First-principles data

[ωB97M-V/C-PCM//B3LYP-D4] aqueous Si-N bond scission in Si(NHSiH₃)₃-NH₂ (a cluster representing silicon nitride) by HF in the presence of H₃O⁺, explicit solvation by 3 extra waters, 1 molar etchant in preassociated form, associative channel (remark: this method missed its lab check): Gibbs energy of the product complex relative to the separated reactants (25 °C) = -116.1 kJ/mol
[DD-PBE0 on r2SCAN+rVV10 geometries] (La, Al) co-substituted perovskite SrTiO₃ (1 La on Sr sites and 1 Al on Ti sites per 4 formula units), most stable candidate in the search, (001) layer of P1 symmetry locked in plane to the SrMoO₃ lattice (remark: not checked against measurements; for one orientation of the dopants): theoretical band gap = 3.73 eV
[rev-vdW-DF2] Rh_2 on β-Si₃N₄(101̄0) (4.5 NH₂ nm⁻² and 4.5 NH nm⁻²), lowest-energy structure found, unreacted with the surface (remark: the same calculation in r2SCAN+rVV10 missed its lab check; may include a change of the surface itself; an atom lies within the surface): energy per atom relative to the bulk metal = 3.21 eV, binding energy per atom against free atoms (positive if bound) = 2.90 eV
[rev-vdW-DF2] subsurface interstitial O under the Al/Rh-terminated RhAl(110) surface, the most weakly bound atom of an adsorbed layer of 5.3 O atoms/nm² (4 per cell), with the others left on the surface, most stable site up to 2.15 Å deep: vibrational frequency of O in the fixed host (lowest of three modes) = 280 cm⁻¹, vibrational frequency of O in the fixed host (middle of three modes) = 303 cm⁻¹, vibrational frequency of O in the fixed host (highest of three modes) = 616 cm⁻¹
[RPBE//r2SCAN+rVV10] uncovered Ru(0001) surface, reaction BH3 → BH2* + H* (dissociative adsorption), in-plane supercell area 1.01 nm² (remark: not checked against measurements): adsorption energy before reaction (negative if bound) = -2.31 eV, reaction energy (from the separated reactants to the product) = -2.17 eV
[r2SCAN on r2SCAN+rVV10 geometries] a free-standing (-111) film of 6 cation layers cut from monoclinic (P21/c) HfO2, bare, doped with 1 Al for Hf and 1 F for O per 44 Å² cell, dopants in the second cation layer (remark: the same calculation in r2SCAN+rVV10 missed its lab check): segregation energy from the film's middle (negative if favorable) = -0.288 eV per Al
[HSE06 on r2SCAN geometries] amorphous 1:2:1 indium-gallium-zinc oxide, In atom (bonded to 5 O at 2.05 to 2.29 Å), defect-free, melt-quenched sample 4 (remark: such values missed their lab check, which had only other elements; a learned potential made the glass): quadrupole coupling C_Q of ¹¹⁵In = 124 MHz
[PBEsol on r2SCAN geometries] TiN(001)/m-ZrO₂(010)/TiN(001) stack, mean line of the regular Zr atoms 3 to 5.5 Å from the metal in the monoclinic ZrO2(010) in a stack (remark: one small model of the interface; the stack has a lower, rebuilt form): standard deviation over atoms of the initial-state Zr 3d shift = 0.23 eV
[RPBE on rescaled rev-vdW-DF2 geometries] outward migration of atomic nitrogen at the silicon-terminated (101̄2) surface of TaSi₂, from the preferred subsurface site in the top 2.15 Å to the preferred adsorption site, at 1.0 N atoms per nm² (remark: not checked against measurements): overall barrier (without zero-point energy) = 0.44 eV
[rev-vdW-DF2] MoOI₄ surface species on a Mo₅Si₃(110) slab with silicon termination (remark: this method missed its lab check on binding energies; some starts fell apart, so it may be short-lived): harmonic free energy of adsorption at 10 Pa (200 °C) = -3.03 eV, harmonic free energy of adsorption at 10 Pa (300 °C) = -2.72 eV, harmonic free energy of adsorption at 10 Pa (400 °C) = -2.42 eV
[rev-vdW-DF2] AlBr adsorbed on Mo(110) (remark: some starts fell apart, so it may be short-lived): zero-point energy change on adsorption = 0.04 eV, net Bader charge on the adsorbate = 0.30 e, work function change on adsorption (one adsorbate per 1.12 nm²) = 0.44 eV, highest harmonic wavenumber of the adsorbate = 460 cm-1
[r2SCAN meta-GGA] diamond cubic Si (space group Fd-3m), N on Si's site next to interstitial O, charge +1, Cs symmetry, local vibrational mode: the 2nd highest of 3: isotope shift of the harmonic wavenumber (¹⁸O in place of ¹⁶O at the defect's O) = -3.4 cm-1, isotope shift of the harmonic wavenumber (¹⁵N in place of ¹⁴N at the defect's N) = -2.7 cm-1